DFT results

rev-vdW-DF2 predicts that an ordered monolayer of the thiol C10H5F17S (R-SH → RS* + ½ H2, R = 1H,1H,2H,2H-perfluorodecyl) on clean Cu(111) (packing density 3.64 molecules/nm², 2 per supercell) (remark: not checked against measurements; without the metal adatoms that real thiolates bind) has a reaction energy per molecule (from the uncoated surface and the gas, negative if favourable) of -1.77 eV and a reaction energy per area (from the uncoated surface and the gas, negative if favourable) of -6.5 eV/nm².
r2SCAN+rVV10 on rev-vdW-DF2 geometries gives an ordered monolayer of the thiol C12H26S (R-SH → RS* + ½ H2, R = dodecyl) on clean Mo(110) (packing density 3.58 molecules/nm², 1 per supercell) (remark: not checked against measurements) a reaction energy per molecule (from the uncoated surface and the gas, negative if favourable) of -3.62 eV and a work function of the uncoated surface of 4.76 eV.